Crystal & Space group & System & Theory & Remark & Result \\
\hline
Al1 As1 Ga1 In1 P2 & C222$_1$ & - & DD-r2SCANH+SOC & - & calculated VBM–CBM gap 2.2 eV \\
Ag1 Al1 S2 & P3m1 & strained +1.12% in shear between [0001] and [11-20] & HSE06 & - & mean distance to the closest neighbouring atom 2.410 angstrom; minimum first-shell distance around Al 2.374 angstrom; distance from Al to its farthest first-shell neighbor 2.462 angstrom \\
As2 Si1 Sr1 & I-42d & - & DD-RSH-CAM & - & calculated E$_g$ (direct) 1.692 eV \\
Cu2 Hg1 Zr1 & Fm-3m & - & r2SCAN & - & formation energy from the elements -0.2 eV atom⁻¹ \\
Hf1 Sb1 Ti2 & P4/mmm & - & PBEsol & - & elastic modulus C$_{13}$ 77.70 GPa; elastic modulus C$_{33}$ 208.5 GPa; elastic modulus C$_{44}$ 81.14 GPa; ħω_p (directional average) 3.199 eV; intraband plasma energy for polarisation parallel to the basal plane 3.157 eV; unscreened plasma frequency along c 3.280 eV \\
As1 Br1 Ca1 Sr1 & R3m & - & PBEsol & - & elastic Debye temperature θ$_D$ 234.4 K \\
Eu3Mg2Cu2P4 & P-3m1 & - & MACE-MPA-0 (machine-learned potential) & - & bulk modulus B 66 GPa \\
BeCu2SnSeS3 & P1 & - & r2SCAN & without LO-TO splitting & highest optical phonon frequency at Γ 502 cm-1 \\
Ir1 Pt1 Rh1 Ti1 & Pmmm & uniaxial [100] strain of +3%, laterally clamped & PBEsol & without LO-TO splitting & highest optical phonon frequency at Γ 211 cm-1 \\
Ba2 O6 Pb1 Sn1 & C2/m & - & HSE06 & - & volume per atom 15 Å³ per atom \\
O3 Pd1 Te1 & P2$_1$/m & under biaxial strain of +0.5% in the (001) plane & r2SCAN+rVV10 & - & distance from Te to its farthest first-shell neighbor 1.961 angstrom; lattice strain Δd/d$_0$ of the (001) planes -0.419 % \\
Al3 As2 B1 P2 & Pmm2 & - & PBEsol & - & electron effective mass 0.35 m_e \\
Zn3Al2O6 & R3m & - & PET-OMat-S (machine-learned potential) & - & Hill shear modulus 53.58 GPa; isotropic Young's modulus in the Voigt–Reuss–Hill (VRH) scheme 144.8 GPa; elastic modulus C$_{11}$ 231.1 GPa; elastic modulus C$_{12}$ 140.4 GPa; elastic modulus C$_{13}$ 104.1 GPa; elastic modulus C$_{33}$ 302.4 GPa \\
Ca4 Ge1 Se5 & I4 & - & PET-OMAD-S (machine-learned potential) & - & formation energy from the elements -1.7 eV atom⁻¹ \\
Ba1 S4 Sr1 Ti1 & P2$_1$/m & - & LDA & doubtful: it includes the strain energy of another functional's geometry & formation energy from the elements -2.1 eV atom⁻¹ \\
F5 K2 Sc1 & P4/mmm & - & r2SCAN+D3(BJ)-ATM & without LO-TO splitting & highest optical phonon frequency at Γ 571 cm-1 \\
As1 Ga1 In2 N2 & P3m1 & in the In$_2$AlN$_2$As lattice & r2SCAN & without LO-TO splitting & highest optical phonon frequency at Γ 629 cm-1 \\
In2 Nb1 & P4/mmm & - & RPA@r2SCAN & - & formation energy from the elements -0.1 eV atom⁻¹ \\
Fr2CdTe2 & Ibam & - & PBEsol & - & volume per atom 46 Å³ per atom \\
Au1 Bi1 Sn1 & F-43m & - & LDA & - & formation energy from the elements -0.1 eV atom⁻¹ \\
Cu1 La1 Y2 & P4/mmm & - & TM & - & calculated VBM–CBM gap 0.0 eV \\
As3 Cs2 K2 Mg4 Sb1 & I4mm & +1.5% equibiaxial strain in (001), other strain components zero & HSE06 & without LO-TO splitting & highest optical phonon frequency at Γ 302 cm-1 \\
O8 Pt4 Sr1 & R-3m & - & r2SCAN & - & formation energy from the elements -0.8 eV atom⁻¹ \\
Cd2 Mg1 Se3 & P3m1 & - & PET-OMAD-S (machine-learned potential) & - & average lattice thermal conductivity at 300 K 4.631 W m⁻¹ K⁻¹; lattice thermal conductivity κ$_⊥$ (normal to c) at 300 K 4.983 W m⁻¹ K⁻¹; c-axis κ$_{lat}$ at 300 K 3.926 W m⁻¹ K⁻¹; κ$_l$,avg (300 K, no isotope scattering) 4.742 W m⁻¹ K⁻¹ \\
Hg2 Mg1 S4 Zn1 & P3m1 & - & r2SCAN & - & electron effective mass 0.12 m_e \\
Hg4 Se2 Te3 Zn1 & I-4m2 & in the CdHg$_4$Se$_2$Te$_3$ lattice & PBEsol & without LO-TO splitting & highest optical phonon frequency at Γ 168 cm-1 \\
Mn1 Ru1 W2 & Fm-3m & - & r2SCAN & - & volume per atom 14 Å³ per atom \\
1T-NbSe$_2$ & P-3m1 & strained +5.4% in shear between [11-20] and [0001] & vdW-DF-cx & without LO-TO splitting & highest optical phonon frequency at Γ 308 cm-1 \\
NiAs-type ScTe & P63/mmc & +2% uniaxial strain along [1-100] & HISS & doubtful & mean Fermi velocity ⟨v$_F$⟩ 5.002 10⁵ m/s \\
AuCuGa2Se4 & I-4 & on the lattice of AuCuIn2Se4 & HSE06 & - & calculated VBM–CBM gap 0.5 eV \\
Hf2OS & P63/mmc & - & PBEsol & - & volume per atom 14 Å³ per atom \\
InAl2P2As & P3m1 & +4.5% biaxial strain in the (10-10) plane & PET-MAD-S 1.6 (machine-learned potential) & - & volume per atom 24 Å³ per atom \\